First-principles data

Within r²SCAN, NaTcO(AsO4) (space group Pnma) is found to have a calculated band gap of 1.44 eV. La2AcAu3Sb4 (space group I-42d) was studied in HSE, where its calculated band gap equals 0.86 eV. Li2Ti3Al5 (space group Pmma) was studied in r²SCAN, where its calculated band gap equals 0.00 eV. Within GGA-PBE, ZrSnS4 (space group P2/m) is found to have a calculated band gap of 0.26 eV.